Simulation summary

[r2SCAN+rVV10] clean Si(111)-2×2 with adatoms, band of the symmetric Si-H stretch of SiH2 bonded to Cl and Si (one mode per cell) at the reacting site after the step SiH2Cl2(g) → SiH2Cl* + Cl* (at an adatom and the nearest rest atom (bare Si and bare Si)), 1.5 nm² cell (remark: the product may have lower forms): harm. freq. = 2200 cm⁻¹, anharmonic frequency (Morse estimate) = 2122 cm⁻¹, harmonic freq. (deuterated, H → D) = 1573 cm⁻¹
[PBEsol] α-cristobalite SiO2(101) surface with 4.9 single silanol groups per nm², band of the O-H stretch of OH bonded to Si (3 modes per cell) at the reacting site before the step O-H* + HfCl4 → O-HfCl3* + HCl, 1.6 nm² supercell (remark: such values missed their lab check in r2SCAN+rVV10): intensity-weighted harmonic frequency ΣI_iω_i/ΣI_i = 3588 cm⁻¹